H-decorated O vacancy near the interface of amorphous La2O3 on amorphous SiO2, at a depth of 6.0 Å in amorphous SiO2 from interface 1; r²SCAN (remark: one site in one model; not checked against measurements); energy to release H to an interstitial site 3.5 Å into amorphous SiO2, Fermi level at mid-gap of amorphous La2O3 -0.54 eV